Simulation summary

We ran r2SCAN+rVV10 with HSE06 band edges on the trigonal SnS2(0001)/cubic AlSb(110) heterointerface and found that its valence-band edge of SnS2 above that of AlSb is -1.56 eV and its conduction-band edge of SnS2 above that of AlSb is -0.836 eV.